Calculated properties

When a titanium–calcium defect pair (Ti_Al–Ca_Al) in wurtzite AlN in #186 (charge -1, spin 1/2, about Cs symmetry, nucleus: Ca with 5 N at 2.18 to 2.93 Å, part of the defect, 3.11 Å from the atom with the most spin) is calculated with PBEsol on HSE06 geometries (remark: the isotropic part lacks core polarization), the isotropic ⁴³Ca hyperfine coupling a is 0.10 MHz and the axial ⁴³Ca hyperfine coupling b (A∥ = a + 2b) is -0.10 MHz.